DFT results

According to PBE, SnHf₄B₄S in P6̄m2, no. 187 has a formation energy of -0.96 eV/atom.
At the r²SCAN level, NaCa₂CmSe₄ in I4/mmm, no. 139 shows a formation energy of -2.09 eV/atom.